DFT results

At the HSE06 hybrid DFT level, Mo10B4AsP (I422) (ε_[100] = -1%, uniaxial) shows a volume of 12.4 Å³/atom.

According to GLLB-SC, Cd3Zn2Se3Te2 (Cm) has a calculated energy band gap of 1.02 eV.

According to r2SCAN meta-GGA, Mo4CoGaS8 (F-43m) has a magnetization M of 0.14 μB/atom.

According to r2SCAN meta-GGA, Zn3InAlSe6 (R3) (-1.5% (0001) biaxial strain) has a directional harmonic mean hole mass ⟨1/mh*⟩⁻¹ of 0.662 m_0, a median photon energy of the optical transitions of 5.820 eV, an energy relative to the unstrained structure of 3.600 meV atom⁻¹ and a half-trace of the in-plane stress tensor (compression negative) of -1.531 GPa.

At the DFT (PBEsol) level, Ba2Pd3O5 (Cmmm) (at 5 GPa) shows a volume of 14.8 Å³/atom.

According to r2SCAN meta-GGA, Pb2Hg2S3Te (Amm2) has a volume of 31.1 Å³/atom.

At the r2SCAN meta-GGA level, TaZn3 (P-6m2) shows a frequency of the lowest Γ-point optical mode (negative values denote imaginary frequencies) of 74.11 cm⁻¹.

At the rev-vdW-DF2 level, STe2 (Fmm2) shows a volume of 30.5 Å³/atom.

At the TM level, Mo2Ag3Co3 (Amm2) shows a DOS near EF (about ±0.2 eV) of 0.975 states/eV per atom, a spin polarization P close to the Fermi level of 8.96 % and a maximum site-projected spin moment of 1.158 Bohr magnetons.

At the HSE06 hybrid DFT level, MnPd (P4/mmm) (remark: not the ground state) shows a DOS near EF (about ±0.2 eV) of 0.345 states/eV per atom, a spin polarization P close to the Fermi level of -18.04 % and a maximum site-projected spin moment of 4.493 Bohr magnetons. Measurements on MnPd (CuAuI type, P4/mmm) find an ordered moment of 4.4 μB (for Mn, 298 K, neutron diffraction).

According to revTPSS, ordered GeTe0.5S1.5 (C2) (ε_[010] = +1%, uniaxial) has an effective mass of electrons of 0.47 m_0.

According to rev-vdW-DF2, Mo3S4Se2 (P3m1) has a volume of 19.3 Å³/atom.

According to DFT (PBEsol), Sc4AlSiNO8 (P21/c) (remark: doubtful) has an effective mass of electrons of 5.67 m_0.

According to rev-vdW-DF2, SnS (Imm2) (ε_[001] = -1%, uniaxial) has an a-axis lattice constant of 4.138 angstrom, a cell length b of 5.813 angstrom, a unit-cell edge length c of 4.074 angstrom, a D_calc of 5.109 g/cc, a mean nearest-neighbour distance of 2.902 angstrom and a shortest Sn–X distance (X in the first shell) of 2.902 angstrom. In experiments on unstrained SnS (herzenbergite, Pnma), the density is 5.2 g/cm³ (from X-ray cell).

At the r2SCAN+D3(BJ) level, C5H8NO3PS (P2_1/c) (remark: doubtful) shows an effective mass of electrons of 8.28 m_0.

According to WC, Ta4Re (I4/m) has a DOS near EF (about ±0.2 eV) of 0.805 states/eV per atom.

According to DFT (PBEsol), GdYP2 (R-3m) (-2.4% (0001) biaxial strain) has a DOS near EF (about ±0.2 eV) of 0.129 states/eV per atom, a spin polarization P close to the Fermi level of 15.40 %, a maximum site-projected spin moment of 6.793 Bohr magnetons, an energy relative to the unstrained structure of 13.52 meV atom⁻¹ and a half-trace of the in-plane stress tensor (compression negative) of -4.030 GPa.

At the PBE0-1/3 level, CsAlS2 (C2/c) (ε_[010] = -0.75%, uniaxial) shows a calculated energy band gap of 5.82 eV.

According to SevenNet-l3i5 (machine-learned potential), LaNi4Si (Cmmm) has a ΔEf of -0.57 eV/atom.

At the WC level, BaAl2ZrO6 (R32) (constrained to the BaAl2TiO6 lattice) shows an effective mass of electrons of 1.64 m_0.

At the HSE06+D3 level, hcp Ar shows a calculated energy band gap of 10.19 eV. Measurements on Ar (solid) find a band gap of 14.2 eV (between occupied and unoccupied single-particle bands).

At the HSE06 hybrid DFT level, Ag2MgGeS2Se2 (Fmm2) shows a calculated energy band gap of 1.43 eV.

According to DFT (PBEsol), SrPbHf2O6 (Imm2) has an optical extinction coefficient at a wavelength of 193 nm of 1.911.

At the optB86b-vdW level, CdGeO3 (R-3c) (on the lattice of ZnGeO3) shows a calculated energy band gap of 2.06 eV.